Computed values

At the PBEsol level, Al3AgSn (space group Cm) (at 10 GPa) shows a longest Al–X distance (X = first-shell neighbor) of 3.046 Å and a ΔV/V of -10.08 %.